Computed values

When SrAlSi (space group Cmcm, orthorhombic) is calculated with DFT (PBEsol), the mean density of states in a window of roughly ±0.2 eV centred on E_F is 0.509 states/eV per atom, the Drude plasma energy ħω_p averaged over directions is 4.314 eV and the direction-averaged resistivity scaling figure of merit (ρ_0λ) is 16.09 10⁻¹⁶ Ω m².